formula, method, remark, result
AlP(110)/trigonal SiO2(10-10) interface, r2SCAN+rVV10, -, minimum interfacial distance 1.74 angstrom
1L-SnSe/1L-GeBi2Te4, r2SCAN+rVV10, "unreliable, as it has next to no gap", interfacial binding energy (Eb) 19.6 meV Å⁻²; d_interlayer 3.34 angstrom; interfacial dipole step ΔV -0.0720 eV
Mo3Si on Ge(111), r2SCAN, -, specific interfacial energy 1.57 J m-2
1L-phosphorene/1L-ZrNI, HSE06 with r2SCAN's spin-orbit shift, -, calculated Eg(ZrNI) 1.17 eV; calculated Eg(phosphorene) 1.55 eV